Simulation summary

We ran r²SCAN on PtY3 (Cmcm) and found that its electrons per atom (filled shells, Y 4d) is 2.0, its band centre from the Fermi level (filled shells, Y 4d) is -1.56 eV, its electrons per atom (filled shells, Pt 5d) is 8.9 and its band centre from the Fermi level (filled shells, Pt 5d) is -3.70 eV.